Simulation summary

crystal & space group & case & theory & remark & result \\
\hline
YPtAg & P-1 & - & r2SCAN meta-GGA & - & field gradient Vzz (Pt) 27.5 ×10²¹ V/m²; field gradient's asymmetry (Pt) 0.68 \\
Hf3Ir5B2 & P4/mbm & n-type carriers & HSE06 + spin-orbit coupling & - & Seebeck coefficient at 900 K (doping 1e+18 per cm³) -3 μV/K; Seebeck coefficient at 900 K (doping 1e+19 per cm³) -3 μV/K; Seebeck coefficient at 900 K (doping 1e+20 per cm³) -3 μV/K; Seebeck coefficient at 900 K (doping 1e+21 per cm³) -1 μV/K \\
Pd4PtCu5 & P4/mmm & - & r2SCAN meta-GGA & - & field gradient Vzz (Pt) -2.34 ×10²¹ V/m²; field gradient's asymmetry (Pt) 0.00 \\
CaMgMnO4F & C2/c & - & r²SCAN + spin-orbit coupling & - & orbital moments (spins along [1 0 −0.44], Mn) -0.020 μB \\
monoclinic AlNbO4 & C2/m & Nb_i defect & r²SCAN with HSE06 band edges & - & zero phonon line (electron capture at charge +4) 2.61 eV; relaxation energy (electron capture at charge +4) 0.80 eV; mean phonon energy (electron capture at charge +4) 66 meV; emission peak if radiative (electron capture at charge +4) 1.80 eV; emission width at 300 K (electron capture at charge +4) 0.58 eV \\
Ba3Sc2ZrO9 & P-3m1 & - & r2SCAN meta-GGA & - & spin wave stiffness 826 meV Å²; exchange stiffness 3.0 pJ/m \\
BaMnPF & P4/nmm & - & r²SCAN + spin-orbit coupling & - & orbital moments (spins along c, Mn) 0.007 μB; orbital moments (spins along a, Mn) 0.007 μB \\
NbFe2Ni & P4/mmm & - & r²SCAN + spin-orbit coupling & - & magnetic anisotropy constant 1.01 MJ/m³; magnetic anisotropy energy 0.16 meV per magnetic atom; magnetic anisotropy field 3.9 T; magnetic hardness parameter 1.72; bound on the energy product 86 kJ/m³ \\
GaN/Ba0.7Al0.3O1.15 interface & - & - & r2SCAN meta-GGA & a learned potential made the glass & insulator density 4.725 g/cm³; insulator's optical permittivity 3.229 \\
Rb2Mg3HgF12 & R-3m & - & r2SCAN meta-GGA & - & field gradient Vzz (Hg) 10.7 ×10²¹ V/m²; field gradient's asymmetry (Hg) 0.00; quadrupole coupling size (Hg) 100 MHz; highest NQR line (Hg) 50.0 MHz \\
SrVAsO6 & P-31c & - & r²SCAN + spin-orbit coupling & The holes are so heavy that they may hop rather than move in bands, which the calculation assumes & undoped Seebeck coefficient (900 K) -782 μV/K \\
Mg2IrZn2 & C2/c & 193Ir Mössbauer spectrum & r2SCAN meta-GGA & - & quadrupole splitting (Ir) 1.44 mm/s; field gradient Vzz (Ir) 8.79 ×10²¹ V/m²; field gradient's asymmetry (Ir) 0.63 \\
film of tetragonal GeO2(101) on Bi2Te3(0001) & - & - & r²SCAN+rVV10 with HSE06 band edges & - & valence offset (film less substrate) -3.16 eV; conduction offset (film less substrate) 0.51 eV \\
MgSiAs2(001)/AlAs(100), coincidence cell 2 & - & - & r²SCAN+rVV10 & - & work of separation 2.39 J/m² \\
CaMo2O4 & Fd-3m & - & r²SCAN+U & - & rms displacement along one axis at 298 K (Ca) 0.086 Å; rms displacement along one axis at 298 K (Mo) 0.073 Å; rms displacement along one axis at 298 K (O) 0.087 Å \\
Ca2HfO4 & Pbam & V on Hf's site, in the growth that favours it most & r²SCAN with HSE06 band edges & - & formation energy with Fermi level at valence band top (charge +1) -1.73 eV; formation energy with Fermi level at valence band top (charge 0) 0.49 eV; formation energy with Fermi level at valence band top (charge -1) 3.94 eV; formation energy with Fermi level at valence band top (charge -2) 8.66 eV \\
AgV2O6 & P-1 & - & r²SCAN shifted to the HSE06 gap & - & direct absorption at 589 nm 42 per μm \\
Cs2PtTeO6 & P-3m1 & T = 300 K & r2SCAN meta-GGA & - & lattice thermal conductivity 9.7 W/(m K); isotopically pure lattice thermal conductivity 10 W/(m K); lattice thermal conductivity in 100 nm grains 7.0 W/(m K); lattice thermal diffusivity 5.8 mm²/s; heat capacity weighted anharmonic linewidth percent of frequency 4.7 \\
anti-bixbyite Ca3N2 & - & T = 600 K & r2SCAN meta-GGA & - & median free path (heat carriers) 31 nm; median lifetime (heat carriers) 6.8 ps \\
Mg3ZrCo8 & P3m1 & - & r²SCAN + spin-orbit coupling & - & magnetic anisotropy constant 1.24 MJ/m³; magnetic anisotropy energy 0.16 meV per magnetic atom; magnetic anisotropy field 3.6 T; magnetic hardness parameter 1.43; bound on the energy product 152 kJ/m³ \\
Gd4MgRh & F-43m & - & r2SCAN meta-GGA & - & mean Bader charge (Mg) -0.64 e \\
Cs2US2Cl2 & I4/mmm & - & r²SCAN+rVV10 & - & band centre from the valence band top (filled shells, S 3p) -2.40 eV; electrons per atom (filled shells, Cl 3p) 5.6; band centre from the valence band top (filled shells, Cl 3p) -3.78 eV \\
BaPtSb2 & Cmcm & - & r²SCAN+rVV10 & - & field gradient's asymmetry (Ba) 0.60; field gradient Vzz (Pt) 3.02 ×10²¹ V/m²; field gradient's asymmetry (Pt) 0.21 \\
Na3CrCl6 & P-31c & - & r²SCAN + spin-orbit coupling & - & magnetic anisotropy constant -0.0033 MJ/m³; magnetic anisotropy energy -0.0049 meV per magnetic atom \\